Calculated properties

Ta(OEt)5 adsorbed on α-cristobalite SiO2(101) with 4.9 single silanols per nm², coverage 0.61 per nm², intact | r²SCAN+rVV10 | substrate deformation energy E_def,sub: 0.84 eV | molecular deformation energy on adsorption: 0.78 eV | adsorbate-surface interaction energy E_int at the adsorbed geometry: -3.20 eV | dispersion component of the adsorption energy from the nonlocal correlation functional: -0.74 eV